r2SCAN meta-GGA predicts that the (101) surface of Ba2Pt2Ag (Immm) (ending in Ag over Ba) has an E_vac − EF of 3.1 eV.

r2SCAN meta-GGA predicts that a random alloy of Sr4Ir0.25Rh0.75O6 (R-3c) has a ΔHf of -2.5 eV per atom.

r2SCAN meta-GGA gives a dilute Si solute in LaB2C2 (P4/mbm) (remark: it replaces B) a ΔH_sol at saturation of 1.75 eV and a misfit volume ΔV of 10.2 Å³ per solute atom.

r2SCAN+rVV10 predicts that AcHBrCl (R3m, No. 160) has an E above hull of 9 meV/atom, a cohesive energy of 4.26 eV per atom, a mass density of 5.46 g/cm^3 and a formation energy with SOC of -2.014 eV per atom.